With GGA-PBEsol, we obtain for the band of the antisymmetric Hf-Cl stretch of Cl bonded to Hf (one mode per cell) at the reacting site before the step O-HfCl3* + NH3 → O-HfCl2(NH2)* + HCl (earlier: HfCl4 binds at O-H and loses Cl as HCl) on α-cristobalite SiO2(101) surface with 4.9 single silanol groups per nm² (1.6 nm² surface cell) (remark: such values missed their lab check in r2SCAN+rVV10; less sure, as it couples to atoms that were held) a harmonic wavenumber of 348 cm-1. Calculations on the band of the As-H stretch of AsH2 bonded to Si (the higher in wavenumber of 2 such; one mode per cell) at the reacting site after the step AsH3(g) → AsH2* + H* (at neighbouring atoms of two dimers in one row (bare Si and bare Ge)) on clean Si(001)-2×1 (2.4 nm² cell) with rev-vdW-DF2 (remark: the product may have lower forms) yield a harmonic wavenumber of 2059 cm-1. Calculations on the Ba_Hf–H_i complex in monoclinic hafnium oxide (P21/c) (charge -1, C1 symmetry, local vibrational mode: the 2nd highest of 2, a bend or wag of H across its bond to O) with PBEsol at r2SCAN's lattice yield a harmonic wavenumber of 916 cm-1. Calculations on the band of the bend of NH bonded to two Si (the higher in wavenumber of 2 such; 2 modes per cell) at the reacting site after the step N-H* + SiMe2(NMe2)2 → N-SiMe(NMe2)2* + CH4 on β-Si3N4(0001) surface terminated with 6.0 NH2 and 6.0 NH per nm² (1.5 nm² surface cell) with GGA-PBEsol (remark: such values missed their lab check in r2SCAN+rVV10; the product may have lower forms) yield a harmonic wavenumber (intensity-weighted mean) of 1171 cm-1.